Calculated properties

BN (P63mc), wurtzite structure, in tension along [2-1-10], other stresses relaxed; DFT (r2SCAN) (remark: not checked against measurements; in r2SCAN an instability sets in before the peak); critical engineering strain ε$_c$ at peak tensile stress 22.5 %